TiSnPb2O6 (Pmm2) was studied in DFT-PBE (remark: without LO-TO splitting), where its ω_max(Γ) equals 772 cm^-1. Within MACE-MPA-0+D3(BJ) (machine-learned potential), Hf2ZnMgO6 (R3) (remark: without LO-TO splitting) is found to have an ω_max(Γ) of 640 cm^-1. Within PET-MAD-S 1.6+D3(BJ) (machine-learned potential), Al2SeS (P63mc) (remark: without LO-TO splitting) is found to have an ω_max(Γ) of 454 cm^-1. Within DFT-PBEsol, Al3YO6 (R-3) (remark: without LO-TO splitting) is found to have an ω_max(Γ) of 690 cm^-1.